First-principles data

Calculations on I migration by the interstitial mechanism in Ni3Si [Pm-3m] (at rest I takes a site of Si and pushes that atom out, under 1 bar each of HI and H2, as if the solution stayed dilute and no compound formed) with r2SCAN + harmonic transition-state theory (remark: not checked against measurements; the lowest interstitial has a host atom off its site, which may take a high barrier to reach; the whole cell distorts with the interstitial, so it may depend much on the cell's size; the small cell strains the interstitial, raising its energy; the small cell strains the saddle, raising its energy; one saddle of the network is mostly a move of host atoms, with an assumed prefactor; a lower path may have been missed; reaching this path from the most stable site may cost more) yield a log10 permeability in atoms/(m·s) at 100 °C of -119.6, a log10 permeability in atoms/(m·s) at 400 °C of -58.8 and a log10 permeability in atoms/(m·s) at 800 °C of -30.5.
Calculations on a Ga atom (bonded to 5 O; 3.06 Å from the defect) at interstitial H (charge -1; as a hydroxyl; nearest metals Ga at 2.4 Å, Ga at 2.4 Å, Ga at 2.5 Å, In at 2.6 Å and Ga at 3.1 Å) in non-crystalline In-Ga oxide of metal composition In:Ga = 1:2 with HSE06 on r2SCAN geometries (remark: such values missed their lab check; a learned potential made the glass; metals trap two of the electrons, and in HSE06 such forms are almost never as stable as charge +1; includes a lasting rearrangement of the glass) yield a ⁷¹Ga C_Q of 8.4 MHz.
Calculations on the etch step (*Ge)2(*GeH)Ge(OH) + HBr(g) → (*Ge)2(*GeH)GeBr + H2O(g) (HBr replacing OH) on (2×1)-reconstructed Ge(100) surface with one OH/H pair on every dimer and all OH on the same side of the row (reactive Ge, pre-reaction bond lengths O 1.80, Ge 2.44, Ge 2.45, Ge 2.52 Å, 1.80 Å bond broken, 1.28 nm² supercell) with transition-state theory on rev-vdW-DF2//r2SCAN+rVV10 (remark: r2SCAN+rVV10 missed its lab check on barriers; a higher saddle may lie on the way; a proton is already shared or passed in the adsorbed state; the saddle covers only a later part of the step) yield a log10 k (k in s⁻¹, reaction from the adsorbed state, 25 °C) of 9.9, a log10 k (k in s⁻¹, reaction from the adsorbed state, 250 °C) of 11.2 and a log10 k (k in s⁻¹, reaction from the adsorbed state, 600 °C) of 11.9.
With r²SCAN, we obtain for the Mo_In–O_i center in bixbyite In2O3 [Ia-3, No. 206] (charge +1, C1 symmetry, atom: the defect's O, with 1 Mo, 2 In and 4 O as neighbours) a highest single-atom vibrational wavenumber with all other atoms frozen of 733 1/cm, a single-atom vibrational frequency along the axis of intermediate stiffness with all other atoms frozen of 484 1/cm and a ν̃_E (softest axis, all other atoms fixed) of 279 1/cm.
Calculations on the Sc_Hf–V_O center in monoclinic HfO2 [P21/c, No. 14] (O site with Hf coordination number 3 and average bond distance 2.08 Å, supercell moment 1 μB for charge 0, 0 μB for charge -1, metastable atomic arrangement for charge -1) with DD-r2SCAN (remark: such values missed their lab check) yield a lattice relaxation energy in charge state 0, starting from the relaxed structure of charge state -1 of 1.03 eV, a Huang–Rhys factor on the q = 0 potential energy surface, starting from the q = -1 structure of 28, an effective vibrational energy ħΩ of the charge 0 state along the 0/-1 configuration coordinate of 30 meV, a lattice relaxation energy in charge state -1, starting from the relaxed structure of charge state 0 of 0.96 eV, a Huang–Rhys factor on the q = -1 potential energy surface, starting from the q = 0 structure of 27 and an effective vibrational energy ħΩ of the charge -1 state along the 0/-1 configuration coordinate of 29 meV.
Calculations on the gas-phase dissociative electron attachment e⁻ + ScCp2(SiH3) → ScCp2 + SiH3⁻ with ωB97M-V//ωB97X-D3(BJ) (remark: not checked against measurements) yield a thermodynamic threshold energy at 0 K of 1.01 eV.
Calculations on the reaction Ru(C6H6)(chd)* → Ru(chd)* + C6H6* on Ru(10-15) precovered with 11.8 H per nm² (1.69 nm² cell, chd: 1,3-cyclohexadiene) with harmonic transition-state theory on RPBE//rev-vdW-DF2 (remark: may be too fast, as any rise to the separated fragments isn't counted) yield a log10(reaction probability per collision from the gas) at 300 °C, site blocking by the layer ignored of -11.7.
With HSE06 on r2SCAN geometries, we obtain for an In atom (bonded to 6 O at 2.12 to 2.26 Å) in non-crystalline In-Ga oxide of metal composition In:Ga = 3:1 (pristine structure from quench run 5) (remark: such values missed their lab check, which had only other elements; a learned potential made the glass) a C_Q(¹¹⁵In) of -180 MHz.
Calculations on Bi diffusing along the Cu(111)/TiN(111) CSL interface (N termination) (periodic interface cell with 4:3 surface cells, 30° between the lattices, TiN strain -2.4% × -2.4%) with RPBE (remark: the same calculation in r2SCAN missed its lab check; an idealized interface) yield a segregation energy relative to the most stable site in bulk Cu (negative = favourable) of -0.34 eV.
With optB86b-vdW on r2SCAN geometries, we obtain for Sb_N in NbN [P-6m2, No. 187] (chemical potentials bounded by the elemental phases or spontaneous vacancy formation, competing compounds not considered) (remark: not checked against measurements) a dissolution energy of Sb from bulk Sb (Nb-rich) of 7.41 eV and a dissolution energy of Sb from bulk Sb (N-rich) of 10.08 eV.
Calculations on the net reaction Mo(C6H6)2(gas) + 8 O3(gas) → Mo(solid) + 12 CO2(gas) + 6 H2(gas) with rev-vdW-DF2 (remark: this method missed its lab check, putting depositions too far uphill) yield a reaction energy (electronic) of -59.11 eV, a reaction Gibbs energy at 200 °C with all gaseous species at partial pressures of 1 bar of -65.29 eV, a reaction Gibbs energy at 300 °C with all gaseous species at partial pressures of 1 bar of -66.45 eV and a reaction Gibbs energy at 400 °C with all gaseous species at partial pressures of 1 bar of -67.61 eV.
With r2SCAN+rVV10 with HSE06 band edges, we obtain for K_Bi in rhombohedral Bi2Se3 (remark: spin-orbit coupling matters here, and is left out; this method missed its lab check) a transition level ε(0/2-) measured from the VBM of 0.09 eV and a transition level ε(0/2-) measured down from the CBM of 0.72 eV.
With r²SCAN, we obtain for SrTiO3 in the cubic Pm-3m structure with 6.25% of the Ti atoms replaced by Ta (1.0×10²¹ cm⁻³) (periodic neutral impurities, r2SCAN lattice of the undoped host, spin-orbit coupling neglected) (remark: not checked against measurements; forms that distort the whole host were lower) a ratio of free-electron concentration to dopant concentration of 1.
Calculations on a Zn atom (bonded to 4 O; 3.14 Å from the defect) at an O vacancy (charge 0; the missing O was bonded to 4 Zn; nearest metals Zn at 1.6 Å, Zn at 1.7 Å, Zn at 1.7 Å, Zn at 2.0 Å and Zn at 3.1 Å) in non-crystalline Ga-Zn oxide of metal composition Ga:Zn = 1:5 with r²SCAN (remark: not checked against measurements; a learned potential made the glass; with the core hole its sign may differ) yield an initial-state Zn 1s binding energy relative to the average for zinc in the defect-free film of 0.63 eV and an initial-state Zn 1s core-level binding energy shift relative to the same atom in the defect-free structure of 0.07 eV.
Calculations on the Ga_As–Ga_As center in ZB GaAs (charge 0, spin 1, about Cs symmetry, nucleus: As with 4 Ga at 2.44 to 2.46 Å, 4.11 Å from the atom with the most spin, mean of 2 alike) with HSE (remark: the ground state is unsure; the isotropic part lacks core polarization; in a test radical the isotropic part was over 25% off the all-electron value) yield an arsenic-75 hyperfine tensor eigenvalue with the smallest absolute value of 6.76 MHz, a ⁷⁵As A-tensor principal value (second largest in magnitude) of 8.30 MHz and a largest-magnitude principal value of the ⁷⁵As hyperfine tensor of 29.8 MHz.
Calculations on Se on Zn's site in zinc-blende ZnSe [F-43m] (net spin 1 μB at charge +1 and 0 μB at charge 0) with HISS (remark: such barriers missed their lab check, and real ones can be far lower) yield a Marcus-theory energy barrier to electron capture, initial charge +1 of 1.44 eV and a Marcus hole-capture barrier, q = 0 of 0.01 eV.
With r²SCAN, we obtain for H interstitial near the Al2O3–Ge(001) interface (0.3 Å into the Ge from interface 2, the lower (001) face of Ge against Al2O3, bonded to 1 O at charge +1, bonded to 1 O at charge -1, Fermi level at the VBM of Ge, against H2 molecules) (remark: one site in one model; the H stays a proton, with its electrons on the stack's own atoms; its depth differs with its charge; not checked against measurements) a defect formation energy E_f for q = -1 of 0.05 eV.
Calculations on the gas-phase MoO2(CH3)Br···Al(CH3)3 adduct formed prior to ligand exchange to MoO2(CH3)2 and Al(CH3)2Br (multiplicity = 1) with ωB97X-D3(BJ) yield an entropy difference ΔS vs. free reactants (298 K, 1 bar) of -196.0 J/(mol K), a r_O–Al (extra reactant–reactant bond) of 1.80 angstrom, a MBO(O–Al) for the additional bond between reactants 1 and 2 of 0.76 and a sum of Hirshfeld charges on the atoms of the first reactant of -0.14 e.
With HSE06 ΔSCF on r2SCAN geometries, we obtain for an In atom (with a share of the trapped electrons; neighbours O at 2.13, 2.17 and 2.25 Å; nearest metal Zn at 2.65 Å; 4.25 Å from the defect) at interstitial H (charge -1; as a hydroxyl; nearest metals Zn at 2.4 Å, Zn at 2.5 Å, Zn at 2.5 Å, Zn at 2.6 Å and In at 3.0 Å) in non-crystalline In-Zn oxide of metal composition In:Zn = 2:1 (remark: not checked against measurements; a learned potential made the glass; it may ionize in a larger cell; metals trap two of the electrons, and in HSE06 such forms are almost never as stable as charge +1; without the cell's charged background, about 0.2 eV higher per unit of positive charge) an In 3d core-level binding energy shift relative to the In average in the defect-free film of -0.71 eV.
With rev-vdW-DF2, we obtain for the band of the symmetric Ge-H stretch of GeH2 bonded to two Ge (one mode per cell) at the reacting site after the step Ge2H6(g) → Ge2H5* + H* (at the two atoms of one dimer (bare Si and bare Ge)) on clean Si(001)-(2×1) surface (supercell cross-section 2.4 nm²) (remark: the product may have lower forms) a mean bond length ⟨r⟩ of the stretching bonds of 1.547 angstrom.
With r2SCAN+rVV10, we obtain for NH2/H-terminated AlN(10-10) (NH2 on every top Al, H on every top N) with 4.3 NH2 nm⁻² exchanged for Br (0.93 nm^2 surface supercell) a mean Bader charge before modification of surface Al bonded to 1 Br of the added atoms of 2.51 e, a mean QTAIM (Bader) atomic charge of surface Al in the modified surface, 1 added Br attached of 2.48 e, a mean interatomic distance, prior to modification, along the Al–N back bonds that stay intact, for surface Al binding 1 added Br of 1.898 angstrom and an average length of the unbroken Al–N back bonds after surface modification, for surface Al atoms with 1 added Br attached of 1.872 angstrom.
With LAK on r2SCAN geometries, we obtain for an In atom (bonded to 5 O; to 6 O without the defect; 3.42 Å from the defect) at an O vacancy with two H 4.3 Å away (charge 0; as two H on metals; the missing O was bonded to 4 In; the metals nearest to the vacant site are In at 2.2 Å, In at 2.7 Å, In at 2.7 Å, In at 2.9 Å and Zn at 3.0 Å) in non-crystalline In-Zn oxide of metal composition In:Zn = 1:2 (remark: such values missed their lab check, which had only other elements; a learned potential made the glass; includes a lasting rearrangement of the glass) a C_Q(¹¹⁵In) of 260 MHz.
With r²SCAN, we obtain for N on O's site next to a vacancy of Zn in wurtzite ZnO [P63mc] (net spin 0 μB at charge +3 and 1 μB at charge +2, in a metastable form at charge +2) (remark: it has rearranged away from the named sites; the same atoms are lower as another defect; one charge is never the lowest (negative U); from an extrapolated curve; such barriers missed their lab check, and real ones can be far lower) a classical barrier for electron capture at charge state +3 (configuration-coordinate diagram) of 0.02 eV, a Marcus-theory energy barrier to electron capture, initial charge +3 of 0.01 eV and a Marcus hole-capture barrier, q = +2 of 0.12 eV.
With r²SCAN, we obtain for an O atom (bonded to 3 In and 1 Zn; 3.80 Å from the defect) at an O vacancy with one H 3.0 Å away (charge -1; as H on metal; the missing O was bonded to 2 Ga and 1 Zn; the metals nearest to the vacant site are Zn at 1.8 Å, In at 2.0 Å, In at 2.5 Å, Ga at 3.3 Å and Ga at 3.5 Å) in In-Ga-Zn oxide (amorphous, 2:3:1 metal atomic ratio) (remark: such values missed their lab check; a learned potential made the glass; metals trap two of the electrons, and in HSE06 such forms are almost never as stable as charge +1; includes a lasting rearrangement of the glass) a C_Q(¹⁷O) of 3.46 MHz and an asymmetry parameter η of the electric field gradient tensor of 0.34.